## TaTe5 in Cmcm, neutral Te vacancy (6-fold site), 36-atom cell
r2SCAN+D3(BJ) results
average nearest-neighbor outward relaxation at the defect site: -0.195 Å
maximum host-atom displacement: 0.414 Å

## monoclinic Mg3Cd4S6Se in Cm, point defect As_S (site 2 of 6), 1/12 substitution
r2SCANh results
calculated energy separation between the highest filled and lowest empty states: 1.342 eV
total spin magnetic moment of the cell: 1 μB
maximum site-projected spin moment: 0.450 μB